an index that was given by hand predicts that Au1 Bi1 Tl3 [P42/mnm] (gap: HSE06) (remark: with an index that was given by hand) has a best focus (BF) difference between two pitches on the photomask of 17.0 nm, a film thickness required to reach an optical density of 3 at 193 nm of 83 nm, an image contrast of the mask's dense lines of 94.8 %, a refractive index n of the film at 193 nm of 0.79 and a 193 nm k value of the film of 1.39.
Meep, on r2SCAN predicts that Ti6Rh7Ga16 [Fm-3m] (gap: HSE06) has a best focus (BF) difference between two pitches on the photomask of 6.0 nm and an image contrast of the mask's dense lines of 94.6 %.